Simulation summary

Measurements on Bi2GeTe4 (R-3m) find a density of 7.512 g/cm³ (trigonal, calculated from X-ray cell).
Q: What does r²SCAN+D4 give for Bi₂GeTe₄ (#166)?
A: The crystallographic density D_x is 7.24 g/cm^3 and the energy relative to the most stable decomposition products is 27 meV/atom.

Q: What does r²SCAN give for ordered CdTe₀.₈Se₀.₂ (#156)?
A: The crystallographic density D_x is 5.63 g/cm^3, the energy relative to the most stable decomposition products is 14 meV/atom and the cohesive energy is 2.29 eV atom⁻¹.

Task: estimate the r²SCAN result for CdInAsS (#160).
Answer: crystallographic density D_x 5.13 g/cm^3, energy relative to the most stable decomposition products 20 meV/atom and cohesive energy 2.90 eV atom⁻¹

Task: estimate the r²SCAN result for Sr₄Ta₃O₁₀ (#139).
Answer: crystallographic density D_x 7.51 g/cm^3, energy relative to the most stable decomposition products 77 meV/atom, cohesive energy 6.60 eV atom⁻¹ and DOS at E_F 0.23 per eV per atom

Task: estimate the r²SCAN+rVV10 result for MgZrO3 (R32).
Answer: crystallographic density D_x 4.70 g/cm^3, energy relative to the most stable decomposition products 95 meV/atom and cohesive energy 6.67 eV atom⁻¹

In experiments on Ag0.5Al2.5S4 (alloy, spinel, Fd-3m), the density is 3.26 g/cm³ (X-ray density).
Q: What does r²SCAN give for AgAl₅S₈ (#216)?
A: The crystallographic density D_x is 3.20 g/cm^3, the energy relative to the most stable decomposition products is 27 meV/atom and the cohesive energy is 4.29 eV atom⁻¹.

Task: estimate the r²SCAN result for Y₂Ga₇ (#164).
Answer: crystallographic density D_x 6.51 g/cm^3, energy relative to the most stable decomposition products 32 meV/atom, cohesive energy 3.62 eV atom⁻¹ and DOS at E_F 0.29 per eV per atom

In the lab, TiB (Pnma) shows a density of 4.5 g/cm³ and a cohesive energy of 279 kcal/mol (298 K).
Q: What does r²SCAN give for Bf-TiB?
A: The crystallographic density D_x is 4.60 g/cm^3, the energy relative to the most stable decomposition products is -14 meV/atom, the cohesive energy is 6.33 eV atom⁻¹ and the DOS at E_F is 0.46 per eV per atom.

Q: What does r²SCAN give for Bi₃Ge₆WO₁₈ (#1)?
A: The crystallographic density D_x is 5.85 g/cm^3, the energy relative to the most stable decomposition products is 148 meV/atom and the cohesive energy is 4.80 eV atom⁻¹.

In experiments on SbAsS3 (getchellite, P21/c), the density is 3.92 g/cm³.
Task: estimate the r²SCAN+D4 result for SbAsS₃ (#62).
Answer: crystallographic density D_x 4.08 g/cm^3 and energy relative to the most stable decomposition products 37 meV/atom

In experiments on Li3InO3 (P-3c1), the density is 4.4 g/cm³ (single crystal, X-ray density, X-ray diffraction).
Task: estimate the r²SCAN result for Li3InO3 (P-31c).
Answer: crystallographic density D_x 4.34 g/cm^3, energy relative to the most stable decomposition products 18 meV/atom and cohesive energy 4.18 eV atom⁻¹

Task: estimate the r²SCAN result for BaCu2O2 (I41/amd).
Answer: crystallographic density D_x 5.98 g/cm^3, energy relative to the most stable decomposition products -4 meV/atom and cohesive energy 4.60 eV atom⁻¹

Q: What does r²SCAN+U give for Lu₂₄Cu₇TiO₄₈ (#1)?
A: The crystallographic density D_x is 9.27 g/cm^3 and the energy relative to the most stable decomposition products is 49 meV/atom.

Task: estimate the r²SCAN+rVV10 result for Suzuki-type Li₆MgCl₈.
Answer: crystallographic density D_x 2.19 g/cm^3, energy relative to the most stable decomposition products -1 meV/atom and cohesive energy 3.62 eV atom⁻¹

Q: What does r²SCAN+rVV10 give for ordered Ba₀.₅Sr₀.₅PbO₃ (#26)?
A: The crystallographic density D_x is 8.07 g/cm^3, the energy relative to the most stable decomposition products is 9 meV/atom and the cohesive energy is 4.73 eV atom⁻¹.

Q: What does r²SCAN give for Cs₁₂Pb₁₁GaBr₂₄Cl₁₂ (#1)?
A: The crystallographic density D_x is 4.66 g/cm^3, the energy relative to the most stable decomposition products is 33 meV/atom and the cohesive energy is 3.05 eV atom⁻¹.

Task: estimate the r²SCAN result for LiPb₃ (#139).
Answer: crystallographic density D_x 9.34 g/cm^3, energy relative to the most stable decomposition products 21 meV/atom, cohesive energy 2.65 eV atom⁻¹ and DOS at E_F 0.40 per eV per atom

Q: What does r²SCAN+rVV10 give for BaYCuSe₃ (#63)?
A: The crystallographic density D_x is 5.71 g/cm^3, the energy relative to the most stable decomposition products is -60 meV/atom and the cohesive energy is 4.98 eV atom⁻¹.

Task: estimate the r²SCAN result for CeCuSn (P63/mmc).
Answer: crystallographic density D_x 7.30 g/cm^3, energy relative to the most stable decomposition products 9 meV/atom, cohesive energy 4.31 eV atom⁻¹ and DOS at E_F 0.15 per eV per atom

When SrAg2SiS4 (tetragonal, I-42m) is measured, the density is 4.379 g/cm³ (X-ray density).
Q: What does r²SCAN give for SrAg₂SiS₄ (#23)?
A: The crystallographic density D_x is 4.34 g/cm^3, the energy relative to the most stable decomposition products is -16 meV/atom and the cohesive energy is 4.01 eV atom⁻¹.

Task: estimate the r²SCAN result for Ca₂Rh₃Ge₅ (#72).
Answer: crystallographic density D_x 6.97 g/cm^3, energy relative to the most stable decomposition products 29 meV/atom, cohesive energy 4.69 eV atom⁻¹ and DOS at E_F 0.41 per eV per atom

Q: What does r²SCAN give for NaYO₂ (#15)?
A: The crystallographic density D_x is 4.40 g/cm^3, the energy relative to the most stable decomposition products is -124 meV/atom and the cohesive energy is 5.77 eV atom⁻¹.

Q: What does r²SCAN+rVV10 give for LiCu₂PSe₄ (#121)?
A: The crystallographic density D_x is 4.78 g/cm^3, the energy relative to the most stable decomposition products is 15 meV/atom and the cohesive energy is 3.46 eV atom⁻¹.

Q: What does r²SCAN+rVV10 give for AuAsTe (#12)?
A: The crystallographic density D_x is 9.21 g/cm^3, the energy relative to the most stable decomposition products is 69 meV/atom, the cohesive energy is 3.11 eV atom⁻¹ and the DOS at E_F is 0.18 per eV per atom.